DFT results

cubic trilithium bismuthide (Fm-3m); r2SCAN meta-GGA; calculated band gap: 0.82 eV; vs experiment: band gap = 0.7 eV (thermal gap)
ordered Ga0.5Sc0.5N (P3m1); HSEsol; calculated band gap: 3.44 eV
B3 zinc monoxide, ε_biax = +1.5% in the (001) plane; PW91; calculated band gap: 0.66 eV; vs experiment: unstrained ZnO (zinc blende, F-43m): band gap = 3.27 eV
marcasite-type iron diselenide, -2% strain applied along the [001] axis; HSEsol; calculated band gap: 1.35 eV; vs experiment: unstrained FeSe2 (Pnnm): band gap = 0.9 eV
L12 Pd3Ti, +0.8% strain applied along the [001] axis; vdW-DF-cx; calculated band gap: 0.00 eV
N2NbTi (P4/nmm), lattice fixed to that of HfTiN2; DFT (PBEsol); calculated band gap: 0.00 eV
zinc silicon nitride (P3m1), ε_biax = -1% in the (0001) plane; HSE06@PBE; calculated band gap: 2.32 eV
rock-salt strontium monosulfide (Fm-3m); HSE06@PBE; calculated band gap: 3.48 eV; vs experiment: band gap = 4.1 eV (298 K)